Calculations on N on Si's site near the interface of SiO2 on Si0.75Ge0.25(001) strained to Si (3.8 Å into the Si0.75Ge0.25 from interface 1) with DFT (r2SCAN) (remark: one site in one model; one charge is only metastable; the same calculation in HSE06 missed its lab check) yield a +1/0 trap level above the Si0.75Ge0.25 valence band edge of -0.48 eV. With TASK, we obtain for Co on Si's site near the interface of pseudomorphic Si0.75Ge0.25 on Si(001) (2.1 Å into the Si0.75Ge0.25 from interface 1, at a site bonded to 4 Si) (remark: one site in one model; one charge is only metastable; not converged with the cell's size) a +1/0 trap level above the Si0.75Ge0.25 valence band edge of -0.01 eV.